First-principles data

formula & case & functional & remark & quadrupole coupling C_Q of ⁷¹Ga [MHz] & field-gradient asymmetry η \\
\hline
non-crystalline Ga-Zn oxide of metal composition Ga:Zn = 5:1 & Ga atom (bonded to 5 O; 3.54 Å from the defect) at an O vacancy (charge 0; the missing O was bonded to 3 Ga and 1 Zn; nearest metals Ga at 1.4 Å, Ga at 1.8 Å, Zn at 2.6 Å, Ga at 2.8 Å and Ga at 3.5 Å) & r²SCAN & such values missed their lab check; a learned potential made the glass; includes a lasting rearrangement of the glass & 20.9 & 0.88 \\